Calculations on a S substitutional on P in monoclinic Zn₂Sn₂PAs₃ (space group C2, no. 5) (on 1 of 4 sublattice sites) with HSE06 yield a calculated largest gap near EF of 0.687 eV and a calculated E_gap (HOMO-LUMO) of 0.000 eV. Calculations on NaCl-type GaN with PBE0 yield a calculated largest gap near EF of 2.675 eV and a calculated E_gap (HOMO-LUMO) of 2.675 eV. In experiments on GaN (phase not stated), the band gap is 3.4 eV (direct, approximate). With r²SCAN, we obtain for the (110) face of cubic MgCe (space group Pm3̄m, no. 221) (t_film = 8.0 Å) (remark: doubtful: the cell isn't fully relaxed) a WF of 3.32 eV. With r²SCAN, we obtain for orthorhombic NbPdSi (space group Pnma, no. 62) a cell volume per atom of 15.1 A^3/atom. With r²SCAN, we obtain for the (010) face of orthorhombic MgHgZnS₃ (space group Imm2, no. 44) (t_film = 8.0 Å) a surface energy σ of 0.46 J m⁻². Calculations on a sheet of H2P2ZrO6 (space group P-3) (1 layer) with HISS yield a calculated bandgap of 7.60 eV. With PBEsol, we obtain for a Re substitutional on Ga in hexagonal InGaO₃ (Re doping level: 25%) (remark: doubtful) a total spin magnetic moment of the cell of 0.369 μ_B and a highest spin moment of any atom of 0.271 μ_B. Calculations on V substituting for Ti (site 2 of 2) in HfTi2SiO8 (space group Cmm2) (1 in 4) with r²SCAN yield a unit cell dimension a of 6.401 Å, a unit-cell edge length b of 6.437 Å, a lattice parameter c of 5.916 Å, an average distance from the impurity site to the 6 nearest atoms of 1.944 Å and a ΔV/V (per-atom volumes) of -0.882 %. With MACE-MPA-0+D3(BJ) (machine-learned potential), we obtain for monoclinic GaIn₃SbP₂As (space group Cm, no. 8) a longitudinal acoustic velocity (polycrystalline average) of 4.244 km s⁻¹, an aggregate shear-wave velocity VS of 2.157 km s⁻¹ and a Debye temperature (elastic) of 239.4 K. Calculations on a Cu substitutional on Mg (site 2 of 2) in monoclinic MgHgS₂ (space group Cm, no. 8) (on 1 of 8 sublattice sites) with HSE06 yield a unit cell dimension a of 4.123 Å, a unit-cell edge length b of 6.956 Å, a lattice parameter c of 7.103 Å, an average distance from the impurity site to the 4 nearest atoms of 2.333 Å and a ΔV/V (per-atom volumes) of -1.320 %. With LDA, we obtain for the (100) face of tetragonal BaYBi (space group I4/mmm, no. 139) (t_film = 7.3 Å) a calculated bandgap of 0.00 eV. Calculations on monoclinic BaSrAs₄F₁₆ (space group C2/m, no. 12) with SevenNet-l3i5+D3(BJ) (machine-learned potential) yield a maximum zone-centre vibrational frequency of the computational cell of 597.5 cm-1.